Calculated properties

| compound | symmetry | system | functional | result |
|---|---|---|---|---|
| SnTiBa2O6 | Pmm2 | under biaxial strain of +1.2% in the (100) plane | PBE | longest distance from Ba to its first shell of neighbours 3.028 Å; strain normal to the (100) plane -0.759 % |
| ordered Ba0.5Sr0.5TiO3 | Amm2 | - | PBE | longest distance from Ba to its first shell of neighbours 2.924 Å |
| BaTiO3 | Amm2 | +3% uniaxial strain along [010] | PBE | longest distance from Ba to its first shell of neighbours 3.155 Å; mean transverse strain -0.155 % |
| Ba2OI2 | Cmmm | - | PBE | longest distance from Ba to its first shell of neighbours 2.625 Å |